Calculated properties

Ce3EuErN5 [P-1]
functional: DFT-r2SCAN
remark: 4f moments left out
absolute spin polarisation at the Fermi level: 79 %
E(lowest non-FM order) − E(FM): 4 meV per magnetic atom

Mn7As3 [P6_3mc]
functional: r2SCAN+rVV10
site magnetic moment (max.): 3.79 μ_B
magnetization: 0.00 T
absolute spin polarisation at the Fermi level: 0.00 %
E(lowest non-FM order) − E(FM): -56 meV per magnetic atom

Ca9La3Ni3Ti5TaN18 [Fmm2]
functional: DFT-r2SCAN
bulk modulus B: 123 GPa

Cd3MnFe4Ga4S16 [P1]
functional: DFT-HSE06
atomic volume: 23.0 Å^3/atom

ScGa4N5 [Cmc21]
functional: DFT-r2SCAN
atomic volume: 11.9 Å^3/atom

Nb2SiO5 [C2/m]
functional: DFT-r2SCAN
magnetic moment: 0.00 Bohr magnetons per atom

Ti5MoAl2 [Amm2]
functional: DFT-r2SCAN
magnetic moment: 0.00 Bohr magnetons per atom

full-Heusler Mn2TiAl
functional: DFT-r2SCAN
ρ: 5.72 g/cm3
ΔE vs. competing phases: -10 meV atom⁻¹
E_coh: 3.98 eV per atom
density of states at the Fermi level: 0.47 per eV per atom

Zr21S8 [I4/m]
functional: DFT-r2SCAN
magnetic moment: 0.00 Bohr magnetons per atom

NaMnAlO3 [R3m]
functional: r2SCAN+U
computed energy gap: 2.21 eV

Fe2HfSe4 [P4122]
functional: r2SCAN+rVV10
E_f: -0.76 eV per atom

Ge5C2F2 [P-1]
functional: the learned potential PET-MAD, at its own relaxed structure and not DFT's
mean atomic volume of the MLFF-optimized structure: 19.19 Å^3/atom
MLFF-predicted E_form after MLFF relaxation: -0.672 eV per atom
MLIP energy above competing phases (MLIP-relaxed structures): 59 meV atom⁻¹